Computed values

Sr-substituted rutile TiO2 (12-f.u. supercell, 1 Sr_Ti, 1 oxygen vacancy), lowest in energy of the arrangements tried, cell shape and volume relaxed, space group P1 by DFT (PBEsol) (remark: not checked against measurements; the rutile cell is probably only metastable; the rutile cell is partly reconstructed; the rutile cell can't hold a distortion that may lower it) → theoretical energy band gap 2.3 eV
cation–anion codoped Pca2₁ Hf0.5Zr0.5O2 (La on 3.12% of cation sites, H on 1.56% of anion sites), unstressed, a single quasi-random Zr16Hf15LaO63H supercell, uniform P reversal in which polar and spacer layers trade places by HSE06 on r2SCAN+rVV10 geometries (remark: another path to the same state is lower) → theoretical energy band gap (at the transition state) 5.9 eV
polar orthorhombic Hf0.5Zr0.5O2 (space group 29) with cation-site Sr at 6.25% and compensating O vacancies on 3.12% of the O sublattice, (001) layer under equibiaxial strain of 0%, one Hf15Zr15Sr2O62 special quasi-random cell, domain-wall-free switching with interchange of spacer and polar sublayers by HSE06 on r2SCAN+rVV10 geometries → theoretical energy band gap (at the transition state) 5.4 eV
(Be, Si)-codoped w-GaN with Be on 16.7% and Si on 16.7% of cation sites, zero stress, one Ga32Be8Si8N48 SQS supercell, coherent switching path through the planar layered-hexagonal structure by HSE06 on r2SCAN+rVV10 geometries → theoretical energy band gap (at the transition state) 3.0 eV
anion-substituted WZ ZnO ([Se] = 2.08% of anions), Zn48O47Se cell at zero stress, uniform ferroelectric switching through the h-BN-like structure by HSE06 on r2SCAN+rVV10 geometries → theoretical energy band gap (at the transition state) 2.2 eV
zinc blende ZnO with Na on 16.7% of the cation sites and Y on 16.7% of the cation sites, stress-free, one quasi-random Zn32Na8Y8O48 cell by HSE06 on r2SCAN+rVV10 geometries (remark: this method missed its lab check) → theoretical energy band gap (counting any defect levels) 2.9 eV
polar orthorhombic HfO2 (space group 29) with cation-site Y at 6.25% and compensating O vacancies on 1.56% of the O sublattice, coherent with the (001) plane of the polar phase at +3% biaxial strain, in its own most stable orientation, one SQS supercell (Hf30Y2O63) by HSE06 on r2SCAN+rVV10 geometries (remark: not checked against measurements) → theoretical energy band gap (counting any defect levels) 5.1 eV
Pr-substituted Pbca Hf0.5Zr0.5O2 (antipolar orthorhombic), Pr/(all cations) = 6.25%, compensating O vacancy site fraction = 1.56%, 0 GPa, Hf15Zr15Pr2O63 quasirandom supercell, single configuration by HSE06 on r2SCAN+rVV10 geometries (remark: not checked against measurements; 4f levels left out) → theoretical energy band gap (counting any defect levels) 5.1 eV
Zn-Ti co-doped h-BN-like Al0.67Sc0.33N (8.33% Zn, 8.33% Ti of cation sites), constrained to be planar, 0 GPa, Al24Sc16Ti4Zn4N48 quasirandom supercell, single configuration by DFT-LDA (remark: the same calculation in HSE06 missed its lab check) → theoretical energy band gap (counting any defect levels) 0.5 eV
antipolar orthorhombic (Pbca) HfO2 with La on 12.5% of the cation sites and compensating vacancies on 3.12% of the O sites, the dopants filling adjacent cation planes in turn normal to the polar phase's b axis, fully relaxed Hf28La4O62 supercell by r2SCAN+rVV10 (remark: not checked against measurements) → theoretical energy band gap (counting any defect levels) 3.7 eV
monoclinic (P21/c) ZrO2 with Sc on 9.38% of the cation sites and V on 9.38% of the cation sites, stress-free, one quasi-random Zr26Sc3V3O64 cell by HSE06 on r2SCAN+rVV10 geometries (remark: not checked against measurements) → theoretical energy band gap (counting any defect levels) 3.4 eV
tetragonal polymorph of Hf0.5Zr0.5O2 (P42/nmc) with 6.25% of its cation sites taken by Y and 3.12% by W, 0 GPa, Zr15Hf14Y2WO64 quasirandom supercell, single configuration by DFT (PBEsol) (remark: not checked against measurements) → theoretical energy band gap (counting any defect levels) 2.9 eV